[rev-vdW-DF2] the reaction AlH3F* + TaF4* → TaHF4* + AlH2F* on Al-terminated Al3Ta(110) (remark: the saddle is mainly another motion than the bond's breaking): length of the breaking Al-H bond in the transition state = 1.97 Å, H···Ta distance in the TS geometry (bond making) = 3.31 Å, absolute value of the transition-state imaginary frequency, frozen slab = 210 cm-1, net charge on the adsorbate at the saddle point (Bader partitioning) = -2.81 e, E_ZPE(TS) − E_ZPE(IS) = -0.01 eV
[rev-vdW-DF2] CH2NCH2 on the N/Ti-terminated (100) surface of TiN (remark: this method missed its lab check): E_f [CH4(g)/NH3(g)/H2(g) reference] = 2.65 eV
[transition-state theory on rev-vdW-DF2//r2SCAN+rVV10] clean (110) facet of Mo, reaction Mo(NtBu)2(NMe2)2 → Mo(NtBu)2(NMe2)* + NMe2* (Mo(NtBu)2(NMe2)2 = bis(tert-butylimido)bis(dimethylamido)molybdenum) at a full inhibitor layer of butanal (bound by butanal → C4H7O* + ½ H2; 5.9 per nm²), 10 Pa gas pressure, 1.54 nm² cell (remark: not checked against measurements; a structure isn't fully relaxed; from a constrained structure, not a true saddle; with estimated vibrations): Arrhenius activation energy of the reaction from the adsorbed state at 250 °C = 5.20 eV, log10 of the rate constant from the adsorbed state in s⁻¹ at 250 °C = -41.6, base-10 logarithm of the reactive sticking coefficient, 250 °C = -56.5
[r2SCAN+rVV10] shorted ferroelectric capacitor with P4mm BaTiO3(001) meeting the terminal Ru plane of RuAl(001) at both interfaces, 16 cation planes thick, ending in TiO2 below and BaO above, CsCl-type RuAl strained to fit the film, abrupt single-domain model, polarized away from the top interface, at the interface that the polarization points away from (remark: not checked against measurements; the electrode is strained by up to 5.9%): distance between the film's outermost cation plane and the first electrode plane = 2.56 Å, first-layer buckling of the electrode = 0.37 Å, area-normalized Bader charge of the adjacent half-electrode = 0.49 e/nm², mean O Bader charge (outermost O sites of the film) = -1.23 e, Δz_max of the film's O beyond its outermost cations = 0.34 Å
[r2SCAN+rVV10] amorphous CaMgSi2O6, reaction Si-O + H2O → Si-OH + H-O of one molecule with one Si-O bond, at one 1.91 Å bond picked for a low product, with the attacked Si bonded to 5 O, and the leaving O to 2 Si and 1 Mg at angles of 93° and 138° to the bond, before the molecule comes (remark: a learned potential made the glass): Bader charge on the attacked Si atom = 3.25 e, leaving O Bader charge = -1.64 e
[DFT (r2SCAN)] amorphous In-Ga-Zn-O (In:Ga:Zn = 1:1:4), O atom (bonded to 1 Ga and 3 Zn; 2.90 Å from the defect) at an O vacancy (charge 0; the missing O was bonded to 1 In and 3 Zn; nearest metals Zn at 1.5 Å, Zn at 1.7 Å, In at 1.9 Å, Zn at 2.5 Å and Zn at 3.6 Å) (remark: such values missed their lab check; a learned potential made the glass): oxygen-17 quadrupolar coupling C_Q = -2.79 MHz, EFG asymmetry parameter η = 0.20
[optB86b-vdW] parallel bilayer van der Waals heterostructure of PtSe2 on HfSe2 undergoing interlayer sliding from AbC AbC to AbC BcA, stacking order: bottom → top, anions: uppercase, in-plane lattices: strained to match (remark: not checked against measurements): lattice constant = 3.719 Å, change in the electrostatic potential offset (upper vacuum plateau minus lower) = 41.6 mV, out-of-plane 2D switchable polarisation (magnitude of ΔPz/2) = 0.184 pC/m
[optB88-vdW//rev-vdW-DF2] Al(CH3CH(CH2)CH3)2Cp adsorbed on Al/Ir-terminated IrAl(110) (remark: the same calculation in rev-vdW-DF2 missed its lab check): E_form vs. Al(CH3CH(CH2)CH3)2Cp(g) = -3.00 eV, energy of formation from Al(s), CH4(g) and H2(g) = 7.66 eV